| Formula | Symmetry | Case | Functional | Remark | Result |
|---|---|---|---|---|---|
| Sn3CdS4 | Pm-3m | -0.8% biaxial strain in the (001) plane | r²SCAN | - | ρ_calc 5.362 g/cc; nearest-neighbor distance averaged over all atoms 2.838 angstrom; d_min(Sn–first shell) 2.838 angstrom; longest Sn–X distance (X = first-shell neighbor) 2.869 angstrom; ε⊥ (normal to the (001) plane) 0.275 % |
| tetragonal Fe2TiScC | P4/mmm | - | PET-OMat-S (machine-learned potential) | - | C44 20.91 GPa; VRH Poisson's ratio 0.354; vL (polycrystal) 5.950 km/s; isotropic aggregate VS 2.831 km/s; θD^el 408.8 K |
| Ir2RhCo4Ni | P4/mmm | - | r²SCAN | doubtful | mean atomic volume 12.4 Å³ per atom |
| cubic FeRuHfGe | F-43m | - | PBEsol | - | E_form -0.51 eV atom⁻¹ |
| orthorhombic Pt6Ti2HfMg3 | Cmmm | - | MACE-MPA-0 (machine-learned potential) | doubtful: it relaxed to a cell whose proportions differ from the given one's by over 8%; without LO-TO splitting | highest phonon wavenumber at q = 0 (without LO–TO splitting) 274 cm-1 |
| SiTe | Cmc21 | -0.75% uniaxial strain along [001] | TASK | - | direction-averaged hole mass mh (harmonic mean) 0.674 m_0 |
| orthorhombic CuAu2 | Cmmm | - | PBEsol | - | reflectivity at 589 nm 63.60 %; n(589 nm) 1.431; Im(ñ) at 589 nm 3.132; n(193 nm) 1.508; Im(ñ) at 193 nm 1.532 |
| double perovskite OsCuBa2O6 | - | - | PBEsol | - | electronic DOS in a window of about ±0.2 eV centered on the Fermi energy 0.732 states/eV per atom; near-EF spin polarization 52.32 %; largest single-site spin moment (m_max) 0.761 μB |